## SbAsN2O2 [P1]
MACE-MPA-0 (machine-learned potential) results
bulk elastic modulus: 17 GPa

## CaLa2Pd3 [P4/mmm], Sr substituting for La, 1 in 8
HISS results
density of states within about 0.4 eV of the Fermi energy: 0.450 states/eV per atom

## MgY2Sn9 [P4/mmm], Hf-for-Y substitution, 1 of 4 replaced
DFT-HSE06 results
substitutional energy: 2.0 eV

## Ga2Al3BN6 [R3], neutral Al-on-B antisite, 48-atom cell, from the pure elements
DFT-HSE06 results
formation enthalpy: -1.6 eV

## NaSrRhF6 [P312]
SevenNet-l3i5 (machine-learned potential) results
bulk elastic modulus: 54 GPa

## In2Ga3Al3N8 [Cm], neutral N vacancy (site 4 of 8), 32-atom cell
DFT-PBEsol results
remark: doubtful
total magnetization of the cell: 0.500 μB
maximum spin magnetic moment on a single atom: 0.021 μB

## Si8C7Ge [Pmm2], neutral C vacancy (site 5 of 5), 64-atom cell
DFT-r2SCAN results
density of states within about 0.4 eV of the Fermi energy: 0.085 states/eV per atom

## RuCo2PtAl4(11-20) surface [R-3m], 4.1 Å thin film
MS-PBEl results
density of states within about 0.2 eV of the Fermi energy: 0.658 states/eV per atom
spin polarization near the Fermi level: -27.52 %
maximum spin magnetic moment on a single atom: 1.485 μB

## SnSi11 [P31m], neutral O interstitial, 36-atom supercell
DFT-PBEsol results
largest atomic shift in the host crystal: 0.434 angstrom

## MgV2ZrO6 [R3], Sn-for-vanadium substitution (site 1 of 2), 1 of 8 replaced
DFT-PBEsol results
total magnetization of the cell: 15 μB
maximum spin magnetic moment on a single atom: 1.659 μB

## Pt3Pd4Au [C2/m], neutral antisite Pd on the Au sublattice, 32-atom host supercell, chemical potentials taken from the elemental phases
DFT-r2SCAN results
formation enthalpy: 0.0 eV

## RuIrO4(010) surface [Cmmm], 9.5 Å thin film
DFT-r2SCAN results
average nearest-neighbor distance ⟨dNN⟩: 1.944 angstrom
slab thickness between the outermost nuclei: 8.784 angstrom
shortest interatomic distance d_min: 1.878 angstrom